AcBr2I [Cmcm], uniaxial ε_[010] = +3%, ε⊥ = 0 by DFT (PBEsol) (remark: without LO-TO splitting) -> maximum zone-center phonon frequency (no LO-TO splitting) 145 cm⁻¹